Computed values

Task: estimate the DFT (r2SCAN) result for LuNiSn4 (Cmmm).
Answer: resistivity times mean free path along worst axis 51.6 ×10⁻¹⁶ Ω m²